An I atom (bonded to Ti) of intact adsorbed TiI4 on bare CoSi2(111), ending in a Si-Co-Si trilayer (coverage 0.91 per nm²) was studied in r2SCAN on r2SCAN+rVV10 geometries (remark: partly dissociated, with a bond stretched by over 18%; at best metastable, as a reacted form is lower), where its I Bader charge (ground state) equals -0.49 e, its final-state Bader charge of I, including the core-hole charge equals 0.03 e and its adsorbate Bader electron gain in the core-hole state (overstates charge transfer) equals 0.76. Within RPBE, a single Au adatom on Al(111) under 1.5% of biaxial compression (remark: not checked against measurements) is found to have a lowest-barrier direction's hop activation energy of 0.117 eV and an activation barrier for atomic exchange between the adatom and the surface layer of 0.631 eV. Within DD-r2SCAN + one-dimensional multiphonon theory with HSE06 coupling, B on C's site next to a vacancy of Si in 4H-SiC (P63mc) (on the hexagonal site of C and the hexagonal site of Si, net spin 0 μB at charge +1 and 1 μB at charge 0) (remark: one charge is never the lowest (negative U); the same atoms are lower as another defect; the spin is unsure; it has rearranged away from the named sites; the carrier changes its orbital on the way; from an extrapolated curve; such values missed their lab check badly, and real capture can be far faster) is found to have a σ_n(T = 300 K) for direct multiphonon capture of an electron at a defect of charge +1 of 1.5e-15 cm². the gas-phase reaction YCp2Br → YCp2 + Br was studied in a collision-limit estimate on ωB97M-V//PBE0-D3(BJ) (remark: not checked against measurements), where its log10(k∞,max/s⁻¹) at 200 °C equals -35.9, its log10(k∞,max/s⁻¹) at 300 °C equals -26.7 and its log10(k∞,max/s⁻¹) at 400 °C equals -20.3. Within r2SCAN+rVV10, the reaction O-Ta(NMe2)4* + H2O → O-Ta(NMe2)3(OH)* + HNMe2 (co-reactant's ligand exchange; following O-H* + Ta(NMe2)5 → O-Ta(NMe2)4* + HNMe2; the grafted Ta is bonded to one O of the surface) on hydroxylated hexagonal La2O3(0001), with 10.0 OH per nm² (1.20 nm² cell) is found to have a Bader net atomic charge on the reacting Ta atom, transition state of 2.77 e, a Bader net atomic charge on the reacting N atom, transition state of -1.23 e, a Bader net atomic charge on the reacting O atom, transition state of -1.23 e and a Bader net atomic charge on the reacting H atom, transition state of 0.55 e. polar orthorhombic Hf0.75Zr0.25O2 (space group 29) with cation-site Al at 6.25% and compensating O vacancies on 1.56% of the O sublattice (stress-free boundary conditions, one quasirandom Hf23Zr7Al2O63 simulation cell, whole-cell polarization switching that swaps polar and spacer layers) was studied in r2SCAN (remark: not checked against measurements), where its polarization reversal barrier equals 44.9 meV per formula unit, its E_reversed − E_initial (dopants fixed in place) equals 21.5 meV per formula unit and its spontaneous polarization P_s (half the switched charge along c) equals 40.2 μC/cm². Interstitial Mg in IrSi (Pnma) was studied in RPBE on r2SCAN geometries (remark: not checked against measurements; it pushes an atom of Ir off its site), where its heat of solution of Mg from bulk magnesium equals 1.50 eV. the elementary step SiH3N(CH3)2(ads) → SiH2N(CH3)2(ads) + H(ads) on NiSi(111) terminated by both Ni and Si, at a 1-dimethylamino-2-propoxide precoverage of 1.9 nm⁻² (1.54 nm² cell, dmap: 1-dimethylamino-2-propoxide) was studied in harmonic transition-state theory on RPBE//rev-vdW-DF2 (remark: the layer has a lower arrangement that the search missed; any barrier to entering the layer is left out; may be too fast, as any rise to the separated fragments isn't counted), where its base-10 logarithm of the reaction probability per incident gas molecule at 300 °C, if not blocked by the layer equals -8.0. Within r2SCAN with HSE06 band edges, a Pd-for-Mg substitution (Pd_Mg) in ordered Mg0.25Zn0.75Se (P-43m, no. 215) (ordered phase of the alloy) (remark: less sure for a partly filled d or f shell; the host's gap may be too narrow) is found to have a charge-state transition level (+/0) referenced to the VBM of 0.76 eV, a charge-state transition level (+/0) under the CBM of 1.88 eV, a charge-state transition level (0/-) referenced to the VBM of 1.59 eV and a charge-state transition level (0/-) under the CBM of 1.05 eV. Na on Mg's site next to interstitial H in MgO (Fm-3m) (charge -1, spin 1/2, about C3v symmetry, nucleus: Mg with 6 O at 2.05 to 2.11 Å, 3.55 Å from the atom with the most spin, mean of 3 alike) was studied in r2SCAN on HSE06 geometries (remark: this charge is never the stable one; the isotropic part lacks core polarization), where its isotropic HFCC of magnesium-25 equals -0.59 MHz and its ²⁵Mg axial hyperfine parameter b (A∥ = a + 2b) equals -0.14 MHz. Within r2SCAN, a Tc-for-Al substitution (Tc_Al) in wurtzite aluminium nitride (net magnetization 4 μB (q = 0), 5 μB (q = -1), metastable geometry for q = 0) (remark: such values missed their lab check) is found to have a PL band width W(0 K) for electron capture by the 0 state of 0.51 eV and an emission bandwidth at 0 K for hole capture by a center of charge -1 of 0.49 eV. Within PBEsol ΔSCF on r2SCAN+rVV10 geometries, a Si atom (bonded to 2 Cl, and to O of the surface) of intact adsorbed SiCl2 on (0001) face of low quartz (α-SiO2), terminated by geminal silanols at 9.7 per nm² (θ = 0.70 nm⁻²) (remark: not checked against measurements) is found to have a Si 2p3/2 chemical shift referenced to the silicon atom bonded to 2 Cl in the free SiCl2 molecule of -1.61 eV. Within r2SCAN+rVV10 with HSE06 band edges, a Sn-for-Mo substitution (Sn_Mo) in 2H-molybdenum(IV) telluride (P6_3/mmc, no. 194) (remark: a charge may not be stable) is found to have a lowest stable charge state of -2 e. thermal ALD of ScSi on Sc/Si-terminated ScSi(010) (axes c < a < b) from Sc(N(CH3)2)3, then SiH4 (doses: 10 Pa for 2 s then 100 Pa for 10 s, with 5 s purges) was studied in a mean-field microkinetic model on RPBE//rev-vdW-DF2 (worse than guessing on published processes) (remark: this model missed its lab check; the model has no silicide that is richer in Si; growth from the precursor alone may be false; the model has no sink for the precursor's carbon, so any that stays limits growth; saturation is unsure, as dense layers rebuild the surface; unlimited, CVD-like growth from an endless supply of gas, with solid C favoured), where its net Sc atom uptake per ALD cycle at 400 °C equals 0.38 atoms/nm². gaseous YH(OiPr)2 (name: hydridodiisopropoxoyttrium) was studied in ωB97M-V//ωB97X-D3(BJ), where its positive-ion energy change on relaxing from the neutral's geometry (ion undergoes rearrangement) equals -1.95 eV and its E(anion, optimized) − E(anion, neutral geometry) equals -0.25 eV. Within PBEsol, diffusion of interstitial Ni in zircon-type hafnium(IV) silicate (path: the lowest for long-range travel along one line, charge 0) (remark: not checked against measurements) is found to have a barrier height for migration of 0.22 eV, a pressure derivative of the migration barrier, dE_m/dP of 0.0 Å3, a dE_m/dε for in-plane biaxial strain, (001) plane (ε > 0 in tension) of -20 meV/%, a min. dE_m/dε over orientations (uniaxial stress ∥ [100], tensile ε > 0) of -10 meV/% and a maximum strain derivative of the migration barrier over orientations, uniaxial stress along [100] (tensile strain positive) of -9 meV/%.